Calculated properties

1. AcMnOsGe2 in #119: HSE06 computed energy gap 0.0 eV
2. Pt3Ge in #140: r2SCAN ratio of absorption cross-section to particle volume for a small sphere suspended in water at wavelengths of 400 to 700 nm 10 μm²/μm³, ratio of absorption cross-section to particle volume for a small sphere suspended in water at wavelengths of 700 to 1350 nm 3.0 μm²/μm³
3. Ag2CoTi2S6 in #12: r2SCAN shifted to the HSE06 gap computed E_onset − Eg 0.21 eV, threshold energy for direct absorption of 10 per micrometer 1.75 eV, coefficient of direct absorption for 589 nm light 13 per μm, theoretical maximum power conversion efficiency of a 0.5 μm thick solar cell from direct absorption 26.3 %
4. Mg3PtAl3Ge2 in #189: r2SCAN intensity reflection coefficient at 450 nm 53 %, intensity reflection coefficient at 550 nm 60 %, intensity reflection coefficient at 633 nm 56 %, intensity reflection coefficient at 650 nm 55 %